Calculated properties

Formula, Symmetry, Case, Functional, Mean atomic volume [Å^3/atom]
C4Ge2Si3Ta3, P3m1, P = 20 GPa, PET-MAD-S 1.6 (machine-learned potential), 13.0
GeO6Si2, C222, -1% biaxial strain parallel to (010), PBE+D3(BJ), 14.5
GeO2Zn, Cmc2_1, -, DFT-LDA, 11.2
AlCrO4Zn, Imma, -, PBE+U, 10.3